Calculated properties

CsPbBrCl2 perovskite (#123), biaxially strained by -1% in the (100) plane by MACE-MPA-0 (machine-learned potential) → energy relative to the unstrained cell 1.254 meV/atom, mean in-plane stress, positive in tension -0.516 GPa
Mg4SSeTe2 (P-42m), -0.5% biaxial strain in the (001) plane by MACE-MPA-0 (machine-learned potential) → energy relative to the unstrained cell 0.216 meV/atom, mean in-plane stress, positive in tension -0.235 GPa
Cs3KAg2Sb2 (Pm), +1.5% biaxial strain in the (001) plane by PBE → energy relative to the unstrained cell 0.617 meV/atom, mean in-plane stress, positive in tension 0.163 GPa
trigonal GaAlNP (#156), biaxially strained by -1% in the (0001) plane by PET-OMat-S+D3(BJ) (machine-learned potential) → energy relative to the unstrained cell 1.927 meV/atom, mean in-plane stress, positive in tension -2.091 GPa
rhombohedral ZnSiN2 (#160), biaxially strained by -1.2% in the (0001) plane by PBEsol → energy relative to the unstrained cell 4.053 meV/atom, mean in-plane stress, positive in tension -5.081 GPa
tetragonal AuSbS2 (#99), +2.4% uniaxial deformation along [110] by PBE+D3(BJ) (remark: doubtful) → energy relative to the unstrained cell 4.845 meV/atom
rhombohedral ordered MnTe0.75Se0.25 (#166), -0.75% uniaxial deformation along [0001] by MACE-MPA-0 (machine-learned potential) → energy relative to the unstrained cell 0.231 meV/atom, uniaxial stress, positive in tension -0.426 GPa
tetragonal RuCoAl2 (#123), applied [110]–[001] shear of +4.5% by MACE-MPA-0 (machine-learned potential) → energy relative to the unstrained cell 9.438 meV/atom, shear stress 5.327 GPa
orthorhombic ordered PtGe0.5Si0.5 (#26), biaxially strained by -1.5% in the (001) plane by MACE-MPA-0 (machine-learned potential) → energy relative to the unstrained cell 5.005 meV/atom, mean in-plane stress, positive in tension -3.378 GPa
trigonal BiSbTe (#156), +3% uniaxial deformation along [1-100] by PET-MAD-S 1.6 (machine-learned potential) → energy relative to the unstrained cell 2.561 meV/atom, uniaxial stress, positive in tension 0.888 GPa
HfSSe, atomically thin sheet, in-plane strain: +2.4%, biaxial by PET-OMat-S (machine-learned potential) → energy relative to the unstrained cell 12.28 meV/atom, mean in-plane stress, positive in tension 1.944 N/m
B20 CoSi, biaxially strained by +3% in the (001) plane, cell otherwise fixed by GFN1-xTB (tight binding) → energy relative to the unstrained cell 25.84 meV/atom, mean in-plane stress, positive in tension 10.88 GPa